Calculated properties

Calculations on PdPt2Te6 [P-31m] with HSE06 yield a near-Fermi-level density of states (DOS, window half-width ≈ 0.2 eV) of 0.275 states/eV per atom.
Calculations on the (101) BBaRh surface [P4/nmm] (10.8 Å thin film) with r2SCAN (remark: doubtful) yield a near-Fermi-level density of states (DOS, window half-width ≈ 0.2 eV) of 0.655 states/eV per atom.
Calculations on the (110) Sc4SeTe4 surface [C2/m] (11.3 Å thin film) with SG4 yield a near-Fermi-level density of states (DOS, window half-width ≈ 0.2 eV) of 0.564 states/eV per atom.
With r2SCAN, we obtain for the (010) AlAu3In surface [P2_1/m] (8.5 Å thin film) (remark: doubtful) a near-Fermi-level density of states (DOS, window half-width ≈ 0.2 eV) of 0.310 states/eV per atom.
Calculations on Nb7Ru [I4/mmm] with r2SCAN yield a near-Fermi-level density of states (DOS, window half-width ≈ 0.2 eV) of 0.799 states/eV per atom.
With r2SCAN, we obtain for the (10-10) O3-LiMoO2 surface (8.0 Å thin film) (remark: doubtful: the cells may differ in a second way, such as a distortion that only some of them made, so their differences needn't come from the stated change) a near-Fermi-level density of states (DOS, window half-width ≈ 0.2 eV) of 0.251 states/eV per atom.
With PBEsol, we obtain for the (010) ordered Sn0.25Ge0.75 surface [Imm2] (slab thickness 6.8 Å, H-passivated) a near-Fermi-level density of states (DOS, window half-width ≈ 0.2 eV) of 0.030 states/eV per atom.
Calculations on CoGeSn [F-43m] with PBEsol yield a near-Fermi-level density of states (DOS, window half-width ≈ 0.2 eV) of 0.529 states/eV per atom, a mean carrier speed at the Fermi energy of 5.617 10⁵ m/s, a Hill-averaged shear modulus G_H of 34.95 GPa, an isotropic Young's modulus in the Voigt–Reuss–Hill (VRH) scheme of 95.64 GPa, a c11 of 183.8 GPa and a c12 of 89.48 GPa.
Calculations on Si2Te [Cmcm] with HSE06 yield a near-Fermi-level density of states (DOS, window half-width ≈ 0.2 eV) of 0.027 states/eV per atom.
Calculations on the (10-10) RuSb2Y6 surface [P-62m] (14.1 Å thin film) with r2SCAN yield a near-Fermi-level density of states (DOS, window half-width ≈ 0.2 eV) of 0.893 states/eV per atom.
With PBEsol, we obtain for the (001) HfIn6Ti5 surface [Immm] (12.6 Å thin film) a near-Fermi-level density of states (DOS, window half-width ≈ 0.2 eV) of 0.983 states/eV per atom.
With optPBE-vdW, we obtain for SrCuIn3 [I4mm] a near-Fermi-level density of states (DOS, window half-width ≈ 0.2 eV) of 0.389 states/eV per atom.
Calculations on the (100) SeSiU surface [I4/mmm] (5.8 Å thin film) with PBEsol yield a near-Fermi-level density of states (DOS, window half-width ≈ 0.2 eV) of 2.118 states/eV per atom, an electron spin polarization in an energy window around E_F of 77.84 % and a largest atomic spin magnetic moment of 1.874 Bohr magnetons.
Calculations on the (11-20) SeZr2 surface [P6_3/mmc] (6.9 Å thin film) with BEEF-vdW yield a near-Fermi-level density of states (DOS, window half-width ≈ 0.2 eV) of 0.991 states/eV per atom.
Calculations on the (101) IrRh2Ta3 surface [P4/mmm] (5.5 Å thin film) with r2SCAN yield a near-Fermi-level density of states (DOS, window half-width ≈ 0.2 eV) of 0.935 states/eV per atom.
Calculations on Bi2Hf3P2Ti [P3m1] with HSE06 yield a near-Fermi-level density of states (DOS, window half-width ≈ 0.2 eV) of 0.233 states/eV per atom.
With r2SCAN+SOC, we obtain for the (110) Pd2Si surface [Fm-3m] (12.0 Å thin film) a near-Fermi-level density of states (DOS, window half-width ≈ 0.2 eV) of 0.325 states/eV per atom.
Calculations on the (010) NbNiTi surface [Ima2] (9.1 Å thin film) with r2SCAN yield a near-Fermi-level density of states (DOS, window half-width ≈ 0.2 eV) of 1.155 states/eV per atom.
Calculations on the (110) InNiTiZn surface [F-43m] (4.4 Å thin film) with LDA yield a near-Fermi-level density of states (DOS, window half-width ≈ 0.2 eV) of 1.097 states/eV per atom.
Calculations on the (111) In2NY6 surface [Fm-3m] (22.1 Å thin film) with r2SCAN+D3(BJ)-ATM yield a near-Fermi-level density of states (DOS, window half-width ≈ 0.2 eV) of 0.881 states/eV per atom.
Calculations on C2CrNb2W [P4mm] with HSE06 yield a near-Fermi-level density of states (DOS, window half-width ≈ 0.2 eV) of 0.447 states/eV per atom.
With PBEsol, we obtain for the (10-11) surface of Ti2Pd2Sn [R-3m] (7.4 Å film) a near-Fermi-level density of states (DOS, window half-width ≈ 0.2 eV) of 0.846 states/eV per atom, an electron spin polarization in an energy window around E_F of 18.22 % and a largest atomic spin magnetic moment of 0.821 Bohr magnetons.
Calculations on a sheet of ZrNbSe4 [P2/m] (1 layer) with rVV10 yield a near-Fermi-level density of states (DOS, window half-width ≈ 0.2 eV) of 0.480 states/eV per atom.
Calculations on the (11-20) CMoTi surface [R3m] (7.5 Å thin film) with HSE06 (remark: doubtful: the cells may differ in a second way, such as a distortion that only some of them made, so their differences needn't come from the stated change) yield a near-Fermi-level density of states (DOS, window half-width ≈ 0.2 eV) of 0.455 states/eV per atom.